Calculations on Ru$_{3}$Nb$_{2}$Ti [#123] with r2SCAN yield a unit cell dimension a of 3.065 Å, a c lattice constant of 9.767 Å, a ρ of 9.719 g cm⁻³ and a mean NN distance of 2.692 Å.
With r2SCAN, we obtain for Hg$_{4}$CdSe$_{3}$Te$_{2}$ [#44] ((001)-plane biaxial strain: +0.8%) a unit cell dimension a of 4.539 Å, a length of lattice vector b of 4.539 Å, a c lattice constant of 30.97 Å, a ρ of 7.324 g cm⁻³, a mean NN distance of 2.722 Å and a smallest first-neighbour distance of cadmium of 2.684 Å.
With r2SCAN, we obtain for Zn$_{2}$Pt$_{2}$La [#69] a unit cell dimension a of 5.717 Å, a length of lattice vector b of 5.744 Å, a c lattice constant of 11.83 Å, a ρ of 11.28 g cm⁻³, a mean NN distance of 2.697 Å and an average bond length from Zn to its 8 closest atoms of 2.722 Å.
Calculations on HfSe [#109] with r2SCAN yield a unit cell dimension a of 3.550 Å, a c lattice constant of 12.28 Å, a ρ of 11.05 g cm⁻³, a mean NN distance of 2.710 Å and an average bond length from Se to its 6 closest atoms of 2.710 Å.
Calculations on Bi$_{2}$S$_{2}$BrCl [#25] with HSE06+D3 yield a unit cell dimension a of 4.099 Å, a length of lattice vector b of 5.519 Å, a c lattice constant of 7.977 Å, a ρ of 5.496 g cm⁻³, a mean NN distance of 2.794 Å and an average bond length from Cl to its 2 closest atoms of 2.760 Å.
Calculations on NbBiBa$_{2}$O$_{6}$ [#12] (ε_[001] = +1.6%, uniaxial) with r2SCAN yield a unit cell dimension a of 10.49 Å, a length of lattice vector b of 6.003 Å, a c lattice constant of 6.209 Å, a ρ of 7.043 g cm⁻³, a mean NN distance of 2.179 Å and a smallest first-neighbour distance of barium of 2.725 Å.
Calculations on CdZnO2 [I-42d] with r2SCAN yield a unit cell dimension a of 4.870 Å, a c lattice constant of 9.327 Å, a ρ of 6.300 g cm⁻³ and a mean NN distance of 2.029 Å.
With HSE06, we obtain for Cd2Zn3S2Se3 [R3m] a unit cell dimension a of 4.071 Å, a c lattice constant of 50.28 Å, a ρ of 4.983 g cm⁻³, a mean NN distance of 2.456 Å, a smallest first-neighbour distance of cadmium of 2.524 Å and a maximum first-shell bond length around cadmium of 2.640 Å.
With r2SCAN, we obtain for NiPdGe [#129] ((110)-plane biaxial strain: +0.75%) a unit cell dimension a of 3.612 Å, a c lattice constant of 6.261 Å, a ρ of 9.669 g cm⁻³, a mean NN distance of 2.401 Å, a smallest first-neighbour distance of palladium of 2.475 Å and a maximum first-shell bond length around palladium of 3.106 Å. Measurements on unstrained NiPdGe (PbFCl type, P4/nmm) find a = 3.595, c = 6.272 Å (X-ray diffraction) and a density of 9.74 g/cm³ (X-ray density, X-ray diffraction).
With r2SCAN, we obtain for AlIn$_{2}$ScN$_{4}$ [#65] a unit cell dimension a of 6.354 Å, a length of lattice vector b of 8.966 Å, a c lattice constant of 3.191 Å, a ρ of 6.532 g cm⁻³ and a mean NN distance of 2.188 Å.
Calculations on AuTa$_{8}$ [#139] with r2SCAN yield a unit cell dimension a of 9.669 Å, a c lattice constant of 3.446 Å, a ρ of 16.95 g cm⁻³ and a mean NN distance of 2.838 Å.
Calculations on KCd2InSe4 [I-42m] (+3% biaxial strain in the (001) plane) with r2SCAN yield a unit cell dimension a of 7.107 Å, a c lattice constant of 9.512 Å, a ρ of 4.803 g cm⁻³, a mean NN distance of 2.689 Å, a smallest first-neighbour distance of indium of 2.578 Å and a maximum first-shell bond length around indium of 2.578 Å.
With r2SCAN, we obtain for Cu$_{2}$FePd$_{3}$ [#123] a unit cell dimension a of 3.042 Å, a c lattice constant of 8.724 Å, a ρ of 10.33 g cm⁻³ and a mean NN distance of 2.589 Å.
With r2SCAN, we obtain for Ca$_{2}$NI [#194] a unit cell dimension a of 3.804 Å, a c lattice constant of 14.52 Å, a ρ of 4.035 g cm⁻³, a mean NN distance of 2.694 Å, a smallest first-neighbour distance of iodine of 3.281 Å and a maximum first-shell bond length around iodine of 3.281 Å.
Calculations on PtIr$_{3}$ [#166] with PBEsol yield a unit cell dimension a of 2.728 Å, a c lattice constant of 26.66 Å, a ρ of 22.39 g cm⁻³ and a mean NN distance of 2.696 Å.
With r2SCAN, we obtain for GaInAg$_{2}$Te$_{4}$ [#121] a unit cell dimension a of 6.289 Å, a c lattice constant of 13.08 Å, a ρ of 5.848 g cm⁻³ and a mean NN distance of 2.708 Å.
With r2SCAN, we obtain for Si$_{2}$C$_{3}$ [#119] a unit cell dimension a of 2.972 Å, a c lattice constant of 21.31 Å, a ρ of 3.252 g cm⁻³, a mean NN distance of 1.817 Å, a smallest first-neighbour distance of silicon of 1.853 Å and a maximum first-shell bond length around silicon of 1.858 Å.
Calculations on Al$_{3}$B$_{2}$As$_{5}$ [#44] ((100)-plane biaxial strain: +3%) with HSE06 yield a unit cell dimension a of 3.670 Å, a length of lattice vector b of 19.25 Å, a c lattice constant of 5.600 Å, a ρ of 4.006 g cm⁻³, a mean NN distance of 2.244 Å and a smallest first-neighbour distance of arsenic of 2.142 Å.
With r2SCAN, we obtain for La2AgSi [Fm-3m] a unit cell dimension a of 7.523 Å, a ρ of 6.454 g cm⁻³ and a mean NN distance of 3.258 Å.
With r2SCAN, we obtain for SnGe$_{5}$Si$_{2}$ [#160] a unit cell dimension a of 4.052 Å, a c lattice constant of 39.75 Å, a ρ of 4.742 g cm⁻³ and a mean NN distance of 2.442 Å.
Calculations on Te$_{2}$As$_{2}$Se [#166] with HSE06+D3 yield a unit cell dimension a of 3.923 Å, a c lattice constant of 29.22 Å, a ρ of 6.191 g cm⁻³ and a mean NN distance of 2.781 Å.
Calculations on tetragonal YNbO4 [I41/a] (-1.5% uniaxial strain along [001]) with r2SCAN yield a unit cell dimension a of 5.212 Å, a c lattice constant of 10.82 Å, a ρ of 5.555 g cm⁻³, a mean NN distance of 1.952 Å, a smallest first-neighbour distance of oxygen of 1.874 Å and a maximum first-shell bond length around oxygen of 1.874 Å. In experiments on unstrained YNbO4 (fergusonite, tetragonal, I41/a), the density is 5.7 g/cm³ (natural mineral). In experiments on unstrained YNbO4 (scheelite type, I41/a), a = 5.186, c = 11.075 Å.
Calculations on Mg2Cd2STe3 [Pmm2] with HSE06 yield a unit cell dimension a of 4.487 Å, a length of lattice vector b of 9.001 Å, a c lattice constant of 6.256 Å, a ρ of 4.524 g cm⁻³ and a mean NN distance of 2.654 Å.
With r2SCAN+D3(BJ), we obtain for Sb$_{4}$O$_{2}$S$_{2}$TeSe [#8] (ε_[010] = +2%, uniaxial) a unit cell dimension a of 11.50 Å, a length of lattice vector b of 4.183 Å, a c lattice constant of 10.31 Å, a ρ of 5.428 g cm⁻³, a mean NN distance of 2.320 Å and a smallest first-neighbour distance of sulfur of 2.423 Å.